First-principles data

With r2SCAN meta-GGA, we obtain for ordered Zr₀.₅Ti₀.₅AsTe (100) (Imm2) (5.4 Å film) a density of states within about 0.2 eV of the Fermi energy of 0.580 states/eV per atom.

Calculations on intermetallic Pd₃Ni₇ (100) (C2/m) (12.7 Å film) with HSE06 hybrid DFT yield a density of states within about 0.2 eV of the Fermi energy of 0.266 states/eV per atom, a spin polarization ratio near the Fermi energy of -22.10 % and a largest local magnetic moment (spin contribution) of 1.244 μ_B.

Calculations on La₃P₂S (112̄0) (P3̄m1) (10.5 Å film) with TM yield a density of states within about 0.2 eV of the Fermi energy of 0.255 states/eV per atom.

Calculations on intermetallic Sc₂TiZn₃ (110) (P4/mmm) (6.9 Å film) with r2SCAN meta-GGA yield a density of states within about 0.2 eV of the Fermi energy of 1.093 states/eV per atom.

With DFT (PBEsol), we obtain for intermetallic Mg₂La₃In (110) (P4/mmm) (11.0 Å film) a density of states within about 0.2 eV of the Fermi energy of 1.136 states/eV per atom.

With SOGGA, we obtain for the (110) surface of TiNb (P4/mmm) (14.5 Å film) a density of states within about 0.2 eV of the Fermi energy of 1.622 states/eV per atom.

Calculations on ordered Ta₃W₀.₅Mo₀.₅ (100) (I4/mmm) (6.9 Å film) with HSE06 hybrid DFT yield a density of states within about 0.2 eV of the Fermi energy of 0.977 states/eV per atom.

With DFT-LDA, we obtain for pyrite-type FeTe₂ (001) (6.2 Å film) a density of states within about 0.2 eV of the Fermi energy of 0.633 states/eV per atom.

Calculations on ordered Ag₂Te₀.₅Se₂.₅ (I4/m) with DFT-LDA yield a density of states within about 0.2 eV of the Fermi energy of 0.480 states/eV per atom.

With r²SCAN+D3(BJ), we obtain for InBi (P4/nmm) a density of states within about 0.2 eV of the Fermi energy of 0.250 states/eV per atom and a mean carrier speed at the Fermi energy of 7.156 10⁵ m/s.

With r²SCAN+SOC, we obtain for Hf2ZrVN4 (R3m) a density of states within about 0.2 eV of the Fermi energy of 0.465 states/eV per atom.

Calculations on Sc₂GeS (R3̄m) with DFT (PBEsol) yield a density of states within about 0.2 eV of the Fermi energy of 0.339 states/eV per atom, a mean carrier speed at the Fermi energy of 4.196 10⁵ m/s, a Hill shear modulus of 41.81 GPa, a Young's modulus (Voigt–Reuss–Hill average) of 108.6 GPa, an elastic constant C11 of 127.9 GPa and an elastic constant C12 of 67.89 GPa.

Calculations on the (100) surface of titanium silicide Ti₅Si (Cmmm) (9.8 Å film) with BEEF-vdW yield a density of states within about 0.2 eV of the Fermi energy of 1.380 states/eV per atom.

With DFT (PBEsol), we obtain for MnAu6Ag2 (C2/m) a density of states within about 0.2 eV of the Fermi energy of 0.303 states/eV per atom, a spin polarization ratio near the Fermi energy of -7.57 % and a largest local magnetic moment (spin contribution) of 4.069 μ_B.

With r²SCAN-L, we obtain for the (101̄0) surface of niobium iron arsenide Nb₆FeAs₂ (P6̄2m) (18.3 Å film) a density of states within about 0.2 eV of the Fermi energy of 0.767 states/eV per atom.

With r2SCAN meta-GGA, we obtain for the (101) surface of Rh5AgIn4 (P4/mmm) (6.2 Å film) a density of states within about 0.2 eV of the Fermi energy of 0.626 states/eV per atom.

Calculations on intermetallic Co₃PdNi₂ (101) (P4/mmm) (9.8 Å film) with HSE06 hybrid DFT yield a density of states within about 0.2 eV of the Fermi energy of 0.282 states/eV per atom, a spin polarization ratio near the Fermi energy of -20.39 % and a largest local magnetic moment (spin contribution) of 2.219 μ_B.

With HISS, we obtain for the (111) surface of palladium silicide Pd₂Si (Fm3̄m) (13.1 Å film) a density of states within about 0.2 eV of the Fermi energy of 0.372 states/eV per atom.

Calculations on the (101) surface of hafnium titanium indium carbide Hf₂Ti₄In₂C (I4/mmm) (14.7 Å film) with HSE06 hybrid DFT yield a density of states within about 0.2 eV of the Fermi energy of 0.638 states/eV per atom.

With BLYP, we obtain for intermetallic BaMg₂Ag₂Ga₂ (R3̄m) a density of states within about 0.2 eV of the Fermi energy of 0.529 states/eV per atom.

Calculations on an atomically thin sheet of tungsten vanadium selenide WV₃Se₈ (Cm) (2 layers) with rVV10 yield a density of states within about 0.2 eV of the Fermi energy of 0.356 states/eV per atom and a largest local magnetic moment (spin contribution) of 0.919 μ_B.

With DFT (PBEsol), we obtain for intermetallic LaNiCuGa (112̄0) (R3m) (8.4 Å film) a density of states within about 0.2 eV of the Fermi energy of 0.780 states/eV per atom.

Calculations on intermetallic Ir₄CoAl₅ (110) (P4/mmm) (8.4 Å film) with DFT-LDA yield a density of states within about 0.2 eV of the Fermi energy of 0.507 states/eV per atom.

With DFT (PBEsol), we obtain for Ti4Nb3Pt2 (P-3m1) a density of states within about 0.2 eV of the Fermi energy of 0.607 states/eV per atom, a Hill shear modulus of 87.37 GPa, a Young's modulus (Voigt–Reuss–Hill average) of 226.8 GPa, an elastic constant C11 of 301.2 GPa, an elastic constant C12 of 139.1 GPa and an elastic constant C13 of 129.6 GPa.

With SCAN+rVV10, we obtain for the (100) surface of Pt8Ge (I4/mmm) (16.5 Å film) a density of states within about 0.2 eV of the Fermi energy of 0.940 states/eV per atom.

Calculations on intermetallic MgScNiCu (110) (F4̄3m) (4.4 Å film) with DFT (PBEsol) yield a density of states within about 0.2 eV of the Fermi energy of 0.912 states/eV per atom.

With rMS-RPBEl, we obtain for an atomically thin sheet of tungsten tin sulfide WSnS₄ (Cm) (2 layers) a density of states within about 0.2 eV of the Fermi energy of 0.291 states/eV per atom.

Calculations on intermetallic RhPdZnGa (110) (P4mm) (12.9 Å film) with HSE06 hybrid DFT yield a density of states within about 0.2 eV of the Fermi energy of 0.232 states/eV per atom.

With r2SCAN meta-GGA, we obtain for the (010) surface of cobalt chromium phosphide CoCrP₂ (P2₁/m) (7.7 Å film) a density of states within about 0.2 eV of the Fermi energy of 0.557 states/eV per atom, a spin polarization ratio near the Fermi energy of 3.04 % and a largest local magnetic moment (spin contribution) of 2.205 μ_B.

Calculations on rock salt YS (001) (Fm3̄m) (13.6 Å film) with r2SCAN meta-GGA yield a density of states within about 0.2 eV of the Fermi energy of 0.385 states/eV per atom.

Calculations on intermetallic Zr₅Al₃ (101) (I4/mcm) (9.6 Å film) with HSE06 hybrid DFT yield a density of states within about 0.2 eV of the Fermi energy of 0.812 states/eV per atom.

Calculations on intermetallic SrMg₂Pt (001) (Cmcm) (4.1 Å film) with DFT (PBEsol) yield a density of states within about 0.2 eV of the Fermi energy of 0.473 states/eV per atom.